Computed values

ordered In0.5Al0.25Ga0.25Te0.5Se0.5 (P1) by HSE => mass density 5.048 g/cc, average nearest-neighbor distance 2.625 Å, unit cell dimension a 6.522 Å, b 6.736 Å, c lattice constant 7.124 Å, average distance between Se and its 2 nearest neighbours 2.420 Å
ordered HfSe1.5Te0.5 (P3m1) by rVV10 => compression modulus 33 GPa